First-principles data

| formula | symmetry | theory | result |
|---|---|---|---|
| Rh₂GeAs | Pmc2₁ | r2SCAN | nearest neighbours (Rh–As) 2.44 Å; nearest neighbours (Rh–Ge) 2.45 Å |
| Cu3CrTe2S2 | Cmm2 | r2SCAN | nearest neighbours (Cr–S) 2.21 Å; nearest neighbours (Cu–S) 2.28 Å; nearest neighbours (Cr–Te) 2.55 Å |